When the reaction CH* → C* + H* on Co/Si-terminated CoSi(100) precovered with 15.4 Si per nm² (1.17 nm² cell) is calculated with rev-vdW-DF2 (remark: not checked against measurements; the surface itself rearranges; the layer rearranges into a higher form than its reference, and a lower one may exist), the surface reaction energy ΔE, each adsorbate in its own cell is 0.64 eV. When the gas-phase dissociative electron attachment e⁻ + RuH(hfac)(CO)2 → Ru(hfac)(CO)2 + H⁻ (hfac: hexafluoroacetylacetonato) is calculated with ωB97M-V//ωB97X-D3(BJ) (remark: not checked against measurements), the 0 K thermochemical limit for the reaction is 2.03 eV.